{"formula": "monoclinic UPb2TeO8", "sg": "P21/c, no. 14", "xc": "HSE", "computed Eg [eV]": 3.7}
{"formula": "(110)-oriented tetragonal PtNi4 surface", "sg": "I4/m, no. 87", "case": "8.0 Å thick layer", "xc": "r²SCAN", "computed Eg [eV]": 0.0}
{"formula": "MgPdF4", "case": "(010)-oriented film, ~13 Å slab cut parallel to the {110} planes of the tetragonal parent structure", "xc": "PBEsol+DMFT", "computed Eg [eV]": 3.7}
{"formula": "(110)-oriented orthorhombic SrAuAg surface", "sg": "Pnma, no. 62", "case": "6.0 Å thick layer", "xc": "optB88-vdW", "computed Eg [eV]": 0.0}